Computed values

compound & space group & system & method & binding energy of the lowest direct exciton [eV] \\
\hline
Au1 K1 O2 & #63 & +1.5% biaxial strain parallel to (001), zero out-of-plane strain & HSE06+BSE & 2.307 \\